DFT results

HSE06 predicts that a Se dopant on an O site (Se_O) in low quartz (SiO2) (charge +1, spin 1/2, about C1 symmetry, nucleus: O with 2 Si at 1.59 to 1.64 Å, 3.0 Å from the atom with the most spin) has a Fermi contact hyperfine coupling a_iso of ¹⁷O of -1.58 MHz, a uniaxial hyperfine constant b of the oxygen-17 nucleus (A∥ = a + 2b) of -3.81 MHz, a ¹⁷O quadrupole coupling constant of -5.33 MHz, a ηQ of 0.23, a net unpaired spin inside the atomic Voronoi polyhedron of 0.022 electrons and a l = 1 component of the spin population in the atom's PAW sphere of 0.017 electrons. PBEsol on HSE06 geometries gives the F-F pair (F_i–F_O) in monoclinic HfO2 in No. 14 (charge +1, spin 1/2, on the O site with 3 Hf at a mean 2.08 Å, about C1 symmetry, nucleus: O with 1 F at 2.13 Å, 3 Hf at 2.16 to 2.22 Å and 1 O at 2.22 Å, with the most spin) (remark: a lower, rearranged state exists) a Fermi contact hyperfine coupling a_iso of ¹⁷O of -43.1 MHz, a uniaxial hyperfine constant b of the oxygen-17 nucleus (A∥ = a + 2b) of -92.7 MHz, a ¹⁷O quadrupole coupling constant of -8.54 MHz and a net unpaired spin inside the atomic Voronoi polyhedron of 0.582 electrons.